We ran r2SCAN on Cu on the Si site at the tetragonal MoSi2(110)/Ti(0001) coincidence interface (substituting on the most compressed Si site, one solute atom per 0.71 nm², matched at 4:9 surface cells, rotated by 0.1°, Ti strained by 2.8% and 2.5%) (remark: not checked against measurements; an idealized interface, with no sites tried inside the Ti; a lower structure may exist; a lower, rearranged form isn't counted) and found that its ΔE_seg from a substitutional site in bulk MoSi2 (negative = attractive) is 0.18 eV.

When S on O's site next to Sn on Hf's site in monoclinic HfO2 (P21/c) (in its lowest form at each charge) is calculated with HSE06 (remark: not checked against measurements), the relaxation volume at charge +2, Fermi level at the top of the valence band is 6.6 Å^3, the ΔV_rel (q = +2, EF = EC) is 6.7 Å^3, the slope of defect formation energy vs. (001) biaxial tensile strain, charge state +2, Fermi level at VBM is -163 meV/% and the formation energy strain slope, uniaxial tension ∥ [100], q = +2, EF − E_VBM = 0 is 3 meV/%.

We ran PBEsol on HSE06 geometries on the Ca–P complex (Ca(Ga)–P(N)) in hexagonal gallium nitride (charge 0, spin 1/2, about C3v symmetry, nucleus: Ga with 4 N at 1.91 to 2.01 Å, 5.11 Å from the atom with the most spin, mean of 3 alike) and found that its nuclear quadrupole coupling constant (NQCC) of gallium-69 is 13.1 MHz and its ∫(ρ↑ − ρ↓) dV over the atom's Voronoi cell is 0.001 electrons.

When Ir(MeCp)(chd) adsorbed on Ir(211) precovered with 1.6 (MeCp) per nm² (1.82 nm² cell, chd: 1,3-cyclohexadiene) is calculated with optB88-vdW//rev-vdW-DF2 (remark: the same calculation in rev-vdW-DF2 missed its lab check on clean surfaces; an adsorbate's ring lies on the surface, and has nearly left its metal; an adsorbed state may be short-lived), the E_ads − E_ads(clean surface), positive if weaker is 1.82 eV.

We ran r2SCAN on Cd migration by the interstitial mechanism in TaN (P-6m2) and found that its Bader atomic charge of cadmium in the transition-state configuration is 0.07 e, its magnetic moment of Cd at the transition state is 0.02 μ_B, its defect relaxation volume in the saddle-point configuration is 27.1 Å^3, its shortest Cd–N separation in the transition-state geometry is 1.95 Å and its shortest Cd–Ta separation in the transition-state geometry is 2.36 Å.

We ran r2SCAN on Si substituting for Nb (Si(Nb)) in Nb4N3 (I4/mmm, no. 139) (the lowest of the inequivalent sites) and found that its Si Bader charge is 2.71 e, its Si magnetic moment is 0 μ_B, its relaxation volume is -4.3 Å^3 and its shortest Si-N interatomic distance is 1.92 Å.

When an O atom (bonded to 3 Hf at 2.07 to 2.13 Å; 2.3 Å from the defect's centre; 3.7 Å into the monoclinic HfO2(010) from the electrode's outer plane) at an O vacancy (1.7 Å into the monoclinic HfO2(010) from the electrode's outer plane) in a stack of monoclinic HfO2(010) between Mo(110) electrodes with 5.6 more O per nm² is calculated with r2SCAN ΔSCF (remark: atoms' shifts narrowly missed their lab check; one small model of the interface; the oxide's binding energies are probably too high), the O 1s BE (vs. EF, calibrated to one measured line) is 530.94 eV.

We ran r2SCAN+rVV10 on the band of the skeletal bend at CH bonded to two C (mixed with the bend of CH bonded to two C; the higher in wavenumber of 2 such; one mode per cell) at the reacting site after the step RuCp2 → Ru(C5H5)* + C5H5* on bare Al(111) (1.1 nm² cell) (remark: such values missed their lab check in r2SCAN+rVV10; the product may have lower forms) and found that its harmonic frequency is 838 cm⁻¹.